Ag(001)/Al-terminated V₂AlC(0001) (211 MAX structure) interface
functional: r2SCAN+rVV10
ideal work of separation (W_sep): 2.51 J/m²
adhesion energy Wad (capped at twice the metal's surface energy): 2.51 J/m²
wetting angle θ: 20 deg
equilibrium interfacial distance d0: 2.17 Å